Calculated properties

Calculations on the reaction O-H* + Ru(tmm)(CO)3 → O-Ru(CO)3(tmm·H)* (Ru(tmm)(CO)3 = tricarbonyl(trimethylenemethane)ruthenium) at a full inhibitor layer of acetylacetone (enol) (bound by Hacac + OH* → C5H7O2* + H2O; 3.3 per nm²), less one molecule per cell, on a-HfO2 with a surface OH coverage of 6.7 per nm² (lateral cell area 1.19 nm², under 10 Pa of gas) with transition-state theory on ωB97M-V//r2SCAN+rVV10 (remark: not checked against measurements; a higher saddle may lie on the way; an unconfirmed saddle; one patch of a glass that a learned potential made; with estimated vibrations) yield a log10 of the rate constant of the reaction from the adsorbed state in s⁻¹ (250 °C) of -6.5.